According to r²SCAN+rVV10, AlN, layered hexagonal, buckling suppressed by constraint, cation-site dopants Mg (12.5%) and Mo (4.17%) (stress-free, one quasi-random Al40Mg6Mo2N48 cell) has an ECN of N of 4.5 and a d_mean(N), bond length of 1.957 Å. According to r2SCAN, Al at a substitutional site complexed with Ga at a substitutional site in Si (silicon) (charge 0) (remark: such values missed their lab check; one k-point can split like atoms by about 0.3 eV; the frozen core may make Si's shifts 10 to 20% too large) has a silicon 2p initial-state chemical shift in binding energy, referenced to the perfect lattice and averaged over the 2 atoms in the lower-valued of 2 distinct sets lying 3.0 Å from the centre of the defect of -0.37 eV, an initial-state ΔEB(Si 2p) w.r.t. perfect crystal (avg. of 3 atoms at r = 3.0 Å from defect center, higher-valued of 2 site types at this r) of -0.19 eV, an initial-state Si 2p core-level shift ΔEB with respect to the perfect crystal for the atom at 3.1 Å from the defect centre of -0.43 eV, an initial-state contribution to the Si 2p XPS binding-energy shift from the pristine crystal, averaged over 2 atoms 4.1 Å from the defect centre of -0.07 eV, an initial-state contribution to the Si 2p XPS binding-energy shift from the pristine crystal, averaged over 3 atoms 4.8 Å from the defect centre of 0.09 eV and an initial-state Si 2p ΔBE referenced to the defect-free host (1 atom, distance to defect center 4.9 Å, algebraic minimum over 2 nonequivalent sites at that distance) of 0.03 eV. At the LAK ΔSCF on r²SCAN geometries level, an O atom (of a hydroxyl; neighbours Zn at 1.86 Å (which has 3 O), Zn at 1.96 Å (5 O); H at 0.983 Å; 0.98 Å from the defect) at interstitial H (charge +1; as a hydroxyl; nearest metals Zn at 2.3 Å, Zn at 2.4 Å, Ga at 2.5 Å, Ga at 2.8 Å and In at 3.2 Å) in a-InGaZnO4 (cooling rate 270 K/ps) (remark: a learned potential made the glass; without the cell's charged background, about 0.2 eV higher per unit of positive charge) shows an O 1s core-level shift (CLS) from the mean O binding energy in the pristine film of 1.31 eV. At the PBE0-D3(BJ)//ωB97X-D3(BJ) level, gaseous GeOI2 (name: diiodooxogermanium) shows an IP_vert of 9.74 eV. According to r2SCAN, a N interstitial in TiAl (titanium aluminide) (P4/mmm) (most stable site, N next to 2 Al and 4 Ti, N taken from NH3 with release of H2) (remark: not checked against measurements; run without spin, though r2SCAN would give the crystal moments) has an E_sol (no ZPE) of -1.30 eV and a ZPE-corrected solution energy of -1.73 eV. At the r²SCAN on PBEsol geometries level, the Mo vacancy at the ⟨100⟩ edge dislocation in Mo (molybdenum) (Im-3m) (Burgers vector ⟨100⟩, line along ⟨011⟩, glide plane (011), one defect per 8.9 Å of line) (remark: this method missed its lab check in other metals) shows a segregation energy to the dislocation, sign chosen so that positive means attraction of 2.52 eV. According to r²SCAN-D4/SMD//B3LYP-D4 with 12 explicit outer waters, the reaction of [B(OH)4]⁻ with HF in water to give [BF(OH)3]⁻ and H2O (remark: not checked against measurements, and ωB97M-V/SMD's mean absolute error on binding constants is 1.8 log units) has a base-10 logarithm of the equilibrium constant at 25 °C of 4.5. According to ωB97M-V//r²SCAN+rVV10, tetrakis(dimethylamido)hafnium adsorbed on a full inhibitor layer of aniline (bound by aniline + OH* → C6H6N* + H2O; 3.9 per nm²), less one molecule per cell, on amorphous Ta2O5 film surface with an areal OH density of 4.7/nm² (1.27 nm² cell) (remark: not checked against measurements; one patch of a glass that a learned potential made; the slab has a lower form) has an energy change on adsorption of the intact molecule (negative if bound) of -0.88 eV. According to PBEsol ΔSCF on r²SCAN+rVV10 geometries, a surface N atom (bonded to 5 Ti, and to Ta of the adsorbate; 0.2 Å above the adsorbate-free surface's top heavy atom) beside intact adsorbed Ta(NMe2)5 on pristine TiN (100) facet (coverage 0.86 per nm²) (remark: its lab check passed, but had no case like this) has a N 1s core-level binding energy relative to EF (calibrated against one experimental peak) of 397.79 eV and a ΔEB(N 1s) relative to the substrate line of 0.35 eV. According to r²SCAN+rVV10, Rh adatom on a free-standing 1H-WS2 monolayer containing a single top-layer S vacancy (where it lands from above, in a periodic sheet of 80 atoms) has an energy of the highest occupied state referenced to the atom-side vacuum level of -5.52 eV and a LUMO energy referenced to vacuum at the atom-bearing face of -4.95 eV. At the transition-state theory on ωB97M(2)//PBE0-D3(BJ) with Lindemann falloff level, the gas-phase reaction Al(CH3CH(CH2)CH3)2(MeCp) → AlH(CH3CH(CH2)CH3)(MeCp) + CH3C(CH2)CH3 (remark: the same calculation in ωB97M-V missed its lab check on main-group rates) shows a log10 of the first-order rate constant in s⁻¹ at 300 °C under 100 Pa of N2 of -0.3. At the r²SCAN+rVV10 level, a full inhibitor layer of 1,3-diisopropylimidazol-2-ylidene (bound by IiPr + H* → C9H17N2*) on amorphous SiO2 film surface with an areal OH density of 4.1/nm² (1.45 nm² cell, 0.7 molecules per nm²) (remark: one more molecule would fit; one patch of a glass that a learned potential made; the slab has a lower form) shows a fractional surface coverage by the molecules' van der Waals spheres of 0.36, a D_max of the openings in the layer of 8.3 Å and a mean molecular height above the surface, measured to the topmost atom of 3.5 Å. According to ωB97M-V//PBE0-D3(BJ), the gas-phase reaction In(OMe)3 → InH(OMe)2 + HCHO (remark: not checked against measurements) has a Δ‡H at 298 K (one step) of 133.0 kJ/mol, a single-step Gibbs free energy barrier at 298 K and 1 bar of 137 kJ/mol, a single-step Gibbs free energy barrier at 500 K and 1 bar of 138 kJ/mol and a single-step Gibbs free energy barrier at 700 K and 1 bar of 139 kJ/mol. At the r2SCAN level, P substituting for Si at the coincidence interface of Si-terminated CoSi2(111) with Ru(0001) (substituting on the most open Si site, one solute atom per 0.86 nm², matched at 7:13 surface cells, rotated by 5.2°, Ru strained by 2% and 2%) (remark: not checked against measurements; an idealized interface, with no sites tried inside the Ru) shows a solute segregation energy, referenced to a substitutional site in bulk CoSi2 (negative values favour segregation) of 0.18 eV. At the r²SCAN-D4/SMD//B3LYP-D4 with no outer waters level, the aqueous conversion of [Pb(C2H7NO)(H2O)4]²⁺ (distorted pentagonal pyramidal, singlet, ligand bound by 1 alcohol OH and 1 amine N, protonated at coordinated alcohol O) to [Pb(C2H7NO)(H2O)2]²⁺ (seesaw, singlet, ligand bound by 1 alcohol OH and 1 amine N, protonated at coordinated alcohol O) (balanced by liquid water; ligand, in any protonation state: ethanolamine) (remark: not checked against measurements) shows a Gibbs energy change under standard-state conditions at 25 °C of -3.2 kJ/mol. According to ωB97M-V//ωB97X-D3(BJ), the gas-phase dissociative ionization e⁻ + Nb(NtBu)(NEt2)3 → Nb(NEt2)3 + NtBu⁺ (rearranged) + 2 e⁻ (remark: not checked against measurements) has a thermochemical onset at 0 K of 11.60 eV. According to r²SCAN-D4//ωB97X-D3(BJ), the reaction NbO(NH2)(g) → NbO(g) + NH2(g) (remark: not checked against measurements) has a 0 K bond dissociation energy of 3.55 eV. According to HSE06 ΔSCF on r²SCAN geometries, an In atom (with a share of the trapped electrons; neighbours O at 2.09, 2.20 and 2.33 Å; nearest metal In at 3.11 Å; 2.05 Å from the defect) at an O vacancy holding one H (charge -1; as H on metal; the missing O was bonded to 3 In; nearest metals In at 2.0 Å, In at 2.0 Å, In at 2.2 Å, In at 3.3 Å and In at 3.8 Å) in amorphous indium zinc oxide with an atomic In:Zn ratio of 2:1 (remark: not checked against measurements; a learned potential made the glass; the structure isn't a minimum in HSE06; it may ionize in a larger cell; metals trap two of the electrons, and in HSE06 such forms are almost never as stable as charge +1; includes a lasting rearrangement of the glass; without the cell's charged background, about 0.2 eV higher per unit of positive charge) has an In 3d core-level shift (CLS) from the mean In binding energy in the pristine film of -0.40 eV. According to PBE0-D3(BJ)//ωB97X-D3(BJ), electron-impact ion-pair formation from gas-phase Sn(SiCl3)Cl3 producing SnCl3⁻ and SiCl3⁺ (remark: not checked against measurements) has a thermochemical onset at 0 K of 6.48 eV. According to r2SCAN, S substituting for Ru at the Σ5 (210)[001] symmetric tilt grain boundary in CsCl-type RuAl (substituting for Ru 0.4 Å from the boundary plane, one solute atom per 1.19 nm²) (remark: not checked against measurements; the solute relaxes over 1 Å off that site) has a solute segregation energy, referenced to a substitutional site in bulk RuAl (negative values favour segregation) of -0.71 eV. At the harmonic transition-state theory on RPBE//rev-vdW-DF2 level, the reaction CH2OH* → HCHO* + H* on Co/Si-terminated CoSi2(110) shows a base-10 logarithm of the forward reaction rate constant in s⁻¹ at 200 °C of 10.2, a base-10 logarithm of the forward reaction rate constant in s⁻¹ at 300 °C of 10.7, a base-10 logarithm of the forward reaction rate constant in s⁻¹ at 400 °C of 11.1 and a log10 of the backward rate constant in site⁻¹ s⁻¹ at 300 °C and unit coverages of 3.7. According to PBEsol on r²SCAN+rVV10 geometries, a wurtzite-phase AlN(0001) film with top and bottom CoSi2(110) electrodes shorted together (8 cation planes thick, fluorite-type CoSi2 strained to fit the film, abrupt single-domain model) (remark: the same calculation in r2SCAN+rVV10 missed its lab check; includes any change in the interface's bonding) has a ΔφBn on switching P from pointing toward the electrode to pointing away from it of -1.02 eV. According to r2SCAN, an O atom (bonded to 1 In and 2 Ga; 3.01 Å from the defect) at an O vacancy (charge 0; the missing O was bonded to 1 In, 1 Ga and 1 Zn; nearest metals Ga at 1.6 Å, Zn at 1.7 Å, In at 2.3 Å, In at 3.0 Å and Zn at 3.1 Å) in a-InGaZnO (In:Ga:Zn = 4:2:3) (remark: such values missed their lab check; a learned potential made the glass) has a C_Q (e²qQ/h) of ¹⁷O of 5.29 MHz and an asymmetry parameter of the nuclear quadrupole interaction of 0.78. According to RPBE, diffusion of the Sc self-interstitial along the coincidence interface of Al3Sc(111) with N-terminated TiN(111) (matched at 1:4 surface cells, rotated by 0°, TiN strained by -3.4% and -3.4%) (remark: the same calculation in r2SCAN missed its lab check; an idealized interface; the defect's lowest form includes an antisite, and might come apart) has a segregation energy of the defect from the Al3Sc lattice interior (negative = trapped at the boundary) of -1.85 eV.